HfZrSi2O8 in I-4, -2.4% biaxial strain in the (001) plane
functional: optPBE-vdW
volume: 9.8 Å³/atom

ordered Cd0.75Zn0.25Se0.25Te0.75 in No. 160, ε_biax = -1.5% in the (10-10) plane
functional: DFT-r2SCAN
calculated smallest direct gap: 0.872 eV

GaAuLa4 in No. 123
functional: DFT-PBEsol
bulk modulus: 32 GPa

Al3RhRu2 in No. 65
functional: DFT-r2SCAN
volume: 13.2 Å³/atom

ordered Cd0.25Hg0.25Zn0.5S in No. 8
functional: Stillinger-Weber (force field)
shear modulus (Hill average): 29.37 GPa
Young's modulus (Hill average): 78.26 GPa
Poisson's ratio (Hill average): 0.332
longitudinal speed of sound in a polycrystal: 4.681 km/s
transverse speed of sound in a polycrystal: 2.347 km/s
elastic Debye temperature: 278.6 K

Ru3GeSi2 in No. 123
functional: DFT-PBEsol
resistivity at 300 K: 4.9 μΩ cm

SnSc3O in No. 221
functional: DFT-PBEsol
bulk modulus: 109 GPa

SrCa2O3 in P-3m1, at 12 GPa
functional: DFT (LDA)
static dielectric constant: 13.5